Formula & Space group & Case & Theory & Result \\
\hline
intermetallic RuCo₅ & P3̄m1 & - & r2SCAN+rVV10 & average DOS within approximately ±0.4 eV of the Fermi level 0.859 states/eV per atom; spin polarization near the Fermi level -51.82 %; maximum atom-resolved spin moment 1.909 μ_B \\
Cs4CaF5 & I4/m & neutral F vacancy (next to 2 Ca), 30-atom cell & DFT-r2SCAN & average DOS within approximately ±0.4 eV of the Fermi level 0.218 states/eV per atom \\
intermetallic Y₂RuIn₃ & P6₃/mmc & - & SG4 & average DOS within approximately ±0.4 eV of the Fermi level 0.591 states/eV per atom \\
intermetallic Sc₄Rh₂NiGa & R3̄m & Hf dopant on a Sc site (Hf_{Sc}) (next to 1 Ga, 3 Ni, 4 Rh and 6 Sc), 1 in 16 & DFT-r2SCAN & average DOS within approximately ±0.4 eV of the Fermi level 0.554 states/eV per atom \\